compound, symmetry, case, theory, remark, result
the aqueous cleavage of the Si-N bond of Si(CH3)3-NHSiH3 (a cluster model of SiCN) by two HF, -, "3 further explicit waters, etchant at 1 mol/L, its parts already together, associative path", ωB97M-V/SMD//B3LYP-D4, this method missed its lab check, electronic energy of the reactant complex relative to the separated reactants -50.2 kJ/mol; electronic energy of the first transition state relative to the separated reactants (Si-F forms and H transfer) -29.4 kJ/mol; electronic energy of the intermediate relative to the separated reactants (adduct) -50.1 kJ/mol; electronic energy of the second transition state relative to the separated reactants (Si-N breaks) -49.6 kJ/mol; electronic energy of the product complex relative to the separated reactants -94.8 kJ/mol
amorphous InGaZnO4 (cooled at 3 K/ps), -, "random atom, defect-free", HSE06 ΔSCF on r2SCAN geometries, not checked against measurements; a learned potential made the glass, "core-level In 3d binding-energy shift (relative to its element's mean in the defect-free film, mean over 16 sites) -0.08 eV; core-level In 3d binding-energy shift (relative to its element's mean in the defect-free film, lowest of 16 sites) -0.63 eV; core-level In 3d binding-energy shift (relative to its element's mean in the defect-free film, highest of 16 sites) 0.39 eV; scatter (1σ) of the core-level In 3d binding-energy shift (over 16 sites) 0.29 eV; core-level In 3d binding-energy shift (relative to its element's mean in the defect-free film, mean over the 8 sites where it's bonded to 5 O) 0.07 eV; core-level In 3d binding-energy shift (relative to its element's mean in the defect-free film, mean over the 8 sites where it's bonded to 6 O) -0.22 eV"
OsAl, Pm-3m, "Ru migration by the vacancy mechanism, on Os's site, paired with a vacancy of Os", r²SCAN, -, Bader charge of Ru (at the transition state) -1.85 e; magnetic moment of Ru (at the transition state) 0 μB; relaxation volume (at the transition state) 1.6 Å³; shortest Ru-Al distance (at the transition state) 2.58 Å; shortest Ru-Os distance (at the transition state) 2.91 Å
zinc-blende InP, F-43m, "Be on In's site next to S on P's site, charge 0, atom: In with 3 P at 2.54 to 2.56 Å and 1 S at 2.64 Å, 2.6 Å from the defect", r²SCAN, -, Bader charge of In (ground state) 0.88 e; change in the Bader charge of In (from the perfect crystal) 0.06 e
amorphous oxide of In and Ga in the atomic ratio 1:5, -, "Ga atom (bonded to 5 O; 3.49 Å from the defect) at an O vacancy holding one H (charge +1; as H on metal; the missing O was bonded to 1 In and 2 Ga; nearest metals Ga at 1.9 Å, Ga at 2.1 Å, In at 2.2 Å, Ga at 3.6 Å and Ga at 3.6 Å)", LAK on r2SCAN geometries, such values missed their lab check; a learned potential made the glass, quadrupole coupling C_Q of ⁷¹Ga 18.4 MHz
one gallium atom incorporated on the nickel sublattice of NiAl at 1.4 Å below the aluminum-terminated (100) face, -, -, rev-vdW-DF2, "this method missed its lab check on pure metals; the clean slab may be magnetic; run without spin, though it may be magnetic; metastable, as the impurity lies over 1 eV lower away from the site", "substitution energy (Ga taken from gaseous GaH3 minus 3/2 H2, Ni returned to ferromagnetic solid Ni) 0.30 eV"
"hydroxylated α-Al2O3(0001), with 5.1 terminal OH and 5.1 bridging OH per nm²", -, "surface O atom (bonded to 2 H and Al; donating an H bond to O; 0.3 Å below the adsorbate-free surface's top heavy atom) beside intact adsorbed pyridine, coverage 0.73 per nm²", r2SCAN on r2SCAN+rVV10 geometries, a bond of the surface opens, "Bader charge of O (ground state) -1.35 e; Bader charge of O (with the core hole, counting its charge) -0.99 e"
the aqueous equilibrium [Ru(C2O4)2(H2O)2]⁻ ⇌ [Ru(C2O4)2(OH)(H2O)]²⁻ + H⁺, -, "ligand, in any protonation state: oxalate", r2SCAN-D4/SMD//B3LYP-D4 with no outer waters and a literature proton hydration energy, the same calculation in ωB97M-V/SMD missed its lab check; the method's mean absolute error on like measurements is 4.0 log units, pKa at 25 °C 4.0
GaN, -, "Nb at the Ga position (Nb_Ga), charge 0, spin 1, about C3v symmetry, nucleus: N with 3 Ga at 1.93 to 1.94 Å and 1 Nb at 2.07 Å, 2.07 Å from the atom with the most spin, mean of 3 alike", r2SCAN on HSE06 geometries, in a test radical the isotropic part was over 25% off the all-electron value, isotropic ¹⁴N hyperfine coupling a -0.63 MHz; axial ¹⁴N hyperfine coupling b (A∥ = a + 2b) 0.61 MHz
tetragonal TiAl₃, I4/mmm, "D0₂₂-type, [100] shear on (010), only the resolved shear stress nonzero", r²SCAN, this method missed its lab check, ideal shear strength (first peak of the true stress) 21.7 GPa; ratio of the ideal strength to the shear modulus 0.155
amorphous In-Zn oxide (In:Zn = 1:2), -, "O atom (bonded to 1 In and 3 Zn; 3.52 Å from the defect) at an O vacancy (charge +2; the missing O was bonded to 1 In and 3 Zn; nearest metals Zn at 2.0 Å, Zn at 2.1 Å, Zn at 2.5 Å, In at 2.8 Å and In at 2.9 Å)", HSE06 on r2SCAN geometries, such values missed their lab check; a learned potential made the glass; includes a lasting rearrangement of the glass, quadrupole coupling C_Q of ¹⁷O -1.73 MHz
OsSi, Pm-3m, "free-standing 1.03 nm thick (100) film, 7 atomic layers, both faces Si-terminated, 300 K, current along [011]", PBEsol + non-self-consistent spin-orbit coupling on rescaled r2SCAN geometries, not checked against measurements; functionals differ widely on its moments, ballistic conductance per width 10.4 G₀/nm; ballistic conductance per cross-sectional area 0.783 ×10¹⁵ S/m²; ratio to the bulk's ballistic conductance per area 2.29; ratio to the bulk's conductivity (at the same constant relaxation time) 1.06
S-substituted polar orthorhombic ZrO₂ (Pca2_1) with S on 1.56% of the anion sites, -, "free of stress, Zr₃₂O₆₃S per cell, coherent 180° polarization switching through the tetragonal (t) phase", r²SCAN, the same calculation in r2SCAN+rVV10 missed its lab check; probably an upper bound; real films switch at far lower fields, intrinsic coercive field from the path's steepest slope (forward) 9.5 MV/cm; intrinsic coercive field from the path's steepest slope (backward) 9.3 MV/cm
gas-phase abstraction Cu(P(CH3)3)(acac) + CH3 → Cu(P(CH2)(CH3)2)(acac) + CH4, -, acac: acetylacetonate, ωB97M-V//ωB97X-D3(BJ), -, Eckart tunneling factor at the highest transition state (100 °C) 14; Eckart tunneling factor at the highest transition state (200 °C) 4.5; Eckart tunneling factor at the highest transition state (300 °C) 2.7; Eckart tunneling factor at the highest transition state (400 °C) 2.1
the reaction HCOOH* → HCO* + OH* on Mo(321) precovered with 6.3 Br per nm², -, 1.11 nm² cell, RPBE//rev-vdW-DF2, not checked against measurements, reaction energy (each species adsorbed separately) -1.62 eV
"AlAs:Ge (F-43m, [Ge] = 1.4×10²¹ cm⁻³, 6.25% of the As sublattice)", -, "periodic charge-neutral doping, pristine r2SCAN lattice constants, SOC not included", TASK on r2SCAN geometries, not checked against measurements, shift on doping of the lowest level into which the valence band edge splits -0.484 eV; spectral weight of the lowest level into which the valence band edge splits 19 %; shift on doping of the second-lowest level into which the valence band edge splits 0.323 eV; spectral weight of the second-lowest level into which the valence band edge splits 80 %
cubic ordered Ga₀.₈₇₅Al₀.₁₂₅As, F4̄3m, "Li at an interstitial site (Liᵢ), chemically ordered alloy, growth conditions giving the lowest formation energy, Δμ(Li) = -0.87 eV with respect to elemental Li", r2SCAN with HSE06 band edges + a hydrogenic model with r2SCAN's band mass, a lower state may be missing; not checked against measurements, formation energy with Fermi level at valence band top (charge 0) 1.18 eV
"SiI₃OCH₃(ads) → CH₃O(ads) + SiI₃(ads) on ZrSi₂(021) (Si termination, axis order c < a < b)", -, -, harmonic transition-state theory on RPBE//rev-vdW-DF2, "the path may rise further; only an estimate, as no saddle converged; further bonds break past the saddle; the reactant is unbound in this method, so this means little", log10 of the forward rate constant in s⁻¹ (200 °C) 8.6; log10 of the forward rate constant in s⁻¹ (300 °C) 9.2; log10 of the forward rate constant in s⁻¹ (400 °C) 9.6
Ar at the Σ7 symmetric tilt grain boundary with [0001] tilt axis and (213̄0) boundary plane in hcp Ru, -, "Ru substitutional site, 2.1 Å off the boundary plane, 1 solute/0.61 nm²", r²SCAN, this method missed its lab check, segregation energy from a substitutional site in bulk Ru (negative if bound) -2.42 eV
tetragonal SrTiO₃, -, "Pd at the Ti position (Pd_Ti), charge -1, spin 1/2, about C1 symmetry, nucleus: Sr with 12 O at 2.56 to 2.90 Å, 3.39 Å from the atom with the most spin", DD-PBE0 on HSE06 geometries, "some of the distortion may be the host's own; the sign means little, as η is near 1", quadrupole coupling eQVzz/h of ⁸⁷Sr -12.6 MHz
"HfO₂(1̄11) (monoclinic, fluorinated surface, 18.3 F/nm²)", -, "reaction Hf* + 4 F* + 4 SiBr4(g) → Hf vacancy + HfBr4(g) + 4 SiFBr3(g) at a top Hf atom (originally bonded to 6 F; already out on the surface, 6.3 Å from its lattice site), rebuilt surface geometry, in-plane cell area 1.31 nm²", RPBE//r2SCAN+rVV10, "r2SCAN+rVV10 missed its lab check on which materials etch; the surface has many rebuilt forms, and lower ones may exist; the surface is metastable, as it has a lower form", overall reaction energy per atom removed 0.01 eV
second transition state in the aqueous cleavage of the Y-O bond of Y(OH)₂(H₂O)-OSi(OH)₃ (a cluster model of Y silicate) by HF, -, "3 further explicit waters, etchant at 1 mol/L, a path on which the metal first binds the new group; at this point: Y-O breaks", B3LYP-D4/C-PCM, -, Y-O distance (bond to the leaving group) 3.193 Å; magnitude of the imaginary frequency 87 cm-1
"(101̄0)-cut slab of B4 (wurtzite, P63mc) ZnO with 6 cationic layers and vacuum on both sides", -, "2×1 in-plane supercell, bare slab, 1 In replacing Zn plus 1 N replacing O in a 34 Å² cell, dopants in the film's middle layers", r2SCAN+rVV10, not checked against measurements, shortest distance from In to N 2.08 Å; mean change in the bond vectors far from the dopants 0.02 Å
m-ZrO₂, -, "C-Ga pair (C_O–Ga_Zr), global-minimum configuration found for each charge state", HSE06, not checked against measurements, "relaxation volume (charge +2, Fermi level at the valence band top) 3.3 Å³; relaxation volume (charge +2, Fermi level at the conduction band bottom) 2.2 Å³"